Simulation summary

DD-PBE0 on HSE06 geometries gives Ru on Ga's site in wurtzite GaN in P63mc (charge -1, spin 2, about Cs symmetry, nucleus: Ga with 4 N at 1.95 Å, 5.22 Å from the atom with the most spin) (remark: the ground state is unsure; the isotropic part lacks core polarization) a gallium-69 contact hyperfine constant of 5.55 MHz and a b(⁶⁹Ga) (axial hf term, A∥ = a + 2b) of 0.40 MHz.